Calculated properties

formula & system & functional & remark & isotropic ⁶⁹Ga hyperfine coupling a [MHz] & axial ⁶⁹Ga hyperfine coupling b (A∥ = a + 2b) [MHz] \\
\hline
hexagonal GaN & Ca substituting for Ga neighboring Ge substituting for Ga, charge +1, spin 1/2, about C1 symmetry, nucleus: Ga with 4 N at 1.92 to 1.96 Å, 1.96 Å from the atom with the most spin, the lower in isotropic coupling's size of 2 such & r2SCAN on HSE06 geometries & the isotropic part lacks core polarization; in a test radical the isotropic part was over 25% off the all-electron value & -92.2 & 2.22 \\